{"compound": "bare Rh(111)", "system": "band of the C-H stretch of CH3 bonded to two Rh (the higher in wavenumber of 2 such; one mode per cell) at the reacting site after the step AlMe3 → AlMe2* + Me*, 1.0 nm² cell", "method": "PBEsol", "remark": "such values missed their lab check in r2SCAN+rVV10; the product may have lower forms", "ν̃_harm [cm^-1]": 2903}
{"compound": "WSSe bilayer undergoing AbA BcB → AbA CaC interlayer sliding, layers Se-W-S (lower) and S-W-Se (upper) counted from the bottom", "system": "with -2% biaxial strain applied, stacking notation starts at the bottom, capitals mark anions", "method": "r2SCAN+rVV10", "remark": "not checked against measurements", "shear-type domain boundary energy (Frenkel-Kontorova) [eV/nm]": 1.003, "energy per unit length of a tensile strain soliton (FK model) [eV/nm]": 1.586, "tensile soliton width (Frenkel-Kontorova model) [nm]": 7.41}